According to r²SCAN+D4, HgIBr (space group Cm) has a theoretical density of 6.03 g cm⁻³ and an E_hull (compound itself excluded from the hull) of 10 meV per atom.
According to r²SCAN+rVV10, rhombohedral LiCu3HfS4 (space group R3m) has a theoretical density of 5.63 g cm⁻³, an E_hull (compound itself excluded from the hull) of 77 meV per atom, a cohesive energy (E_coh) of 4.59 eV per atom and a density of states at the Fermi level of 0.23 per eV per atom.
At the r²SCAN level, orthorhombic Mg3CdS4 (space group Pmn21) shows a theoretical density of 2.79 g cm⁻³, an E_hull (compound itself excluded from the hull) of 17 meV per atom and a cohesive energy (E_coh) of 3.70 eV per atom.
At the GGA-PBE level, hexagonal Ni3Be4B3 (space group P63mc) shows a theoretical density of 4.94 g cm⁻³, an E_hull (compound itself excluded from the hull) of 94 meV per atom, a cohesive energy (E_coh) of 4.99 eV per atom and a density of states at the Fermi level of 0.24 per eV per atom.
According to r²SCAN, CuAu-type CuGaSe2 has a theoretical density of 5.55 g cm⁻³, an E_hull (compound itself excluded from the hull) of 11 meV per atom and a cohesive energy (E_coh) of 3.51 eV per atom. As measured, CuGaSe2 (I-42d) has a cohesive energy of 3.456 eV per atom (mass spectrometry). As measured, CuGaSe2 (chalcopyrite, I-42d) has a density of 5.57 g/cm³ (X-ray density, X-ray diffraction).
According to r²SCAN, Li2SnSiS4 (space group I-42m) has a theoretical density of 3.01 g cm⁻³, an E_hull (compound itself excluded from the hull) of 31 meV per atom and a cohesive energy (E_coh) of 3.86 eV per atom.
According to r²SCAN+D4, 1T'-MoTe2 has a theoretical density of 7.39 g cm⁻³, an E_hull (compound itself excluded from the hull) of 15 meV per atom and a density of states at the Fermi level of 0.20 per eV per atom. Experimentally, it has a density of 7.67 g/cm³ (β, monoclinic).
At the r²SCAN level, triclinic K2Be5H12 (space group P1) (non-spin-polarized) shows a theoretical density of 1.15 g cm⁻³ and a cohesive energy (E_coh) of 2.76 eV per atom.
At the GGA-PBE level, antiperovskite Co3CuN shows a theoretical density of 8.09 g cm⁻³, an E_hull (compound itself excluded from the hull) of 53 meV per atom, a cohesive energy (E_coh) of 4.72 eV per atom and a density of states at the Fermi level of 1.27 per eV per atom.
According to r²SCAN, C1b MnRhSb has a theoretical density of 8.18 g cm⁻³, an E_hull (compound itself excluded from the hull) of 27 meV per atom, a cohesive energy (E_coh) of 4.20 eV per atom and a density of states at the Fermi level of 0.58 per eV per atom.
At the r²SCAN level, tetragonal Sr2Cu3O4Cl2 (space group I4/mmm) shows a theoretical density of 4.39 g cm⁻³, an E_hull (compound itself excluded from the hull) of 23 meV per atom and a cohesive energy (E_coh) of 4.43 eV per atom.
According to r²SCAN, orthorhombic MnCoSb (space group Pnma) has a theoretical density of 7.89 g cm⁻³, an E_hull (compound itself excluded from the hull) of 137 meV per atom, a cohesive energy (E_coh) of 3.55 eV per atom and a density of states at the Fermi level of 0.16 per eV per atom.